According to BEEF-vdW, a Sc substitutional on Ti (site 1 of 2) in trigonal NbTi2Si3C6 [No. 156] (1 out of 6) has a density of states within about 0.4 eV of the Fermi level of 0.194 states/eV per atom.
At the r2SCAN level, a K substitutional on Ba (14-fold site) in hexagonal Ba4SrInAl5 [No. 187] (1 out of 12) shows a density of states within about 0.4 eV of the Fermi level of 0.615 states/eV per atom.
According to r2SCAN+SOC, GeNb2SiSb2 [P-4m2] has a density of states within about 0.4 eV of the Fermi level of 0.215 states/eV per atom.
According to r2SCAN, tetragonal Hf2Ti7MnNb2N12 [No. 107] (pair in the middle configuration) has a density of states within about 0.4 eV of the Fermi level of 0.392 states/eV per atom, a spin polarisation near the Fermi level of -1.34 %, a net spin moment of the cell of 8.233 μB, a largest spin moment on one atom of 3.801 μB and an interaction energy of the pair (negative for attraction) of -0.025 eV.
At the MS-B86bl level, tetragonal Cs2Lu2Bi2S [No. 139] shows a density of states within about 0.4 eV of the Fermi level of 0.266 states/eV per atom.
At the r2SCAN level, a Ba substitutional on La (next to 10 Ge and 2 Pt) in orthorhombic La2PtGe3 [No. 25] (1 out of 8) shows a density of states within about 0.4 eV of the Fermi level of 0.407 states/eV per atom.
According to PBEsol, tetragonal Ni2Al3 [No. 139] has a density of states within about 0.4 eV of the Fermi level of 0.274 states/eV per atom.
At the PBEsol level, a Ti substitutional on vanadium (8-fold site) in tetragonal V3Ag2 [No. 139] (1 out of 15) shows a density of states within about 0.4 eV of the Fermi level of 0.839 states/eV per atom.
At the PBEsol level, tetragonal MgPd5Zn2 [No. 139] shows a density of states within about 0.4 eV of the Fermi level of 0.296 states/eV per atom.
According to r2SCAN, Br substituting for O in Fe2O3 [R-3c] (1 in 24) (remark: doubtful) has a density of states within about 0.4 eV of the Fermi level of 0.270 states/eV per atom, a spin polarisation near the Fermi level of -89.34 % and a largest spin moment on one atom of 3.962 μB.
At the PBEsol level, rhombohedral Y8PtP3Te4 [No. 166] shows a density of states within about 0.4 eV of the Fermi level of 0.496 states/eV per atom.
At the BEEF-vdW level, trigonal Cs3RbK2Bi2 [No. 156] (remark: doubtful: the average over energy may be far from the value at the Fermi level itself, and can even change the other way) shows a density of states within about 0.4 eV of the Fermi level of 0.756 states/eV per atom.